First-principles data

| compound | symmetry | system | theory | remark | E_f [eV/atom] | measured |
|---|---|---|---|---|---|---|
| In2SeS | R3m | - | DFT (LDA) | - | -0.59 | - |
| Ca4FeVO8 | Cmmm | - | PBE+U | - | -2.84 | - |
| monoclinic Al₃Ga₃In₂N₈ | Pm | Pm-ordered, unlike-pair fraction 67% | PET-OMat-S (machine-learned potential) | - | -0.66 | - |
| trigonal Hf₃LaCaLiO₉ | P3m1 | - | MACE-MPA-0 (machine-learned potential) | - | -3.40 | - |
| rhombohedral CdPbI₄ | R-3m | - | PBE+D3(BJ) | - | -0.89 | - |
| BiSbSeTe₂ | - | nanosheet | PET-OMAD-S (machine-learned potential) | - | -0.22 | - |
| cubic SrCa₃S | Pm-3m | - | PET-OMAD-S (machine-learned potential) | - | -0.74 | - |
| rhombohedral Al₂InScO₆ | R3 | - | WC | doubtful: it includes the strain energy of another functional's geometry | -2.99 | - |
| monoclinic ZnSnO₂ | C2/m | - | AM05 | doubtful: it includes the strain energy of another functional's geometry | -1.12 | - |
| monoclinic Sn₃Ge | C2/m | - | DFT-PBEsol | - | 0.05 | - |
| rhombohedral GaAl₃In₄Se₁₂ | R3 | - | DFT-PBE | - | -0.55 | - |
| α2-AlTi₃ | - | - | DFT-PBEsol | - | -0.29 | formation enthalpy = -101.2 kJ/mol, or -0.26222 eV/atom (from fcc Al and alpha-Ti) |